Calculated properties

With r²SCAN, we obtain for the Zr-Ni-Rh-Cu compound ZrNiRhCu (#47) a CIE 1976 lightness of 84, a color coordinate a* of -1, a CIELAB b* of 1 and a CIELAB chroma C* of 1.
Calculations on AgReCl6 (R-3) with r²SCAN yield a spontaneous magnetization of 0.12 T and a spin polarization of the density of states at the Fermi level of 100 %.